Al<sub>3</sub>Ru<sub>2</sub> (I4/mmm), free-standing (110) nanofilm (thickness 1.31 nm), 6 atomic layers / PBEsol on rescaled r²SCAN geometries (remark: not checked against measurements) / E − E<sub>bulk</sub> per atom at 0 K: 0.295 eV atom⁻¹ / energy relative to bulk, normalised to the nominal surface area (T = 0 K): 2.29 J/m^2